According to RPBE//rev-vdW-DF2, the decomposition of surface-bound SiClCH3 to surface-bound SiCH3 and chlorine adatom on Ru(0001) has an energy barrier for the surface reaction from the adsorbed initial state of 0.06 eV.